{"compound": "Ga4Se5S", "space_group": "Cm", "method": "vdW-DF3-opt1", "energy of mixing from Ga2S3 and Ga2Se3 in the Cmc21 structure [meV/atom]": 5.039}